{"compound": "CH2CCO adsorbate on Rh(111)", "method": "rev-vdW-DF2", "remark": "this method missed its lab check on binding energies", "harmonic ΔG_ads at 200 °C, 10 Pa [eV]": -1.76, "harmonic ΔG_ads at 300 °C, 10 Pa [eV]": -1.48, "harmonic ΔG_ads at 400 °C, 10 Pa [eV]": -1.20}
{"compound": "zircon-type HfSiO4", "system": "tantalum-for-hafnium substitution", "method": "DD-RSH-CAM", "remark": "this method missed its lab check on levels", "emission bandwidth at 300 K for hole capture by a center of charge 0 [eV]": 0.74}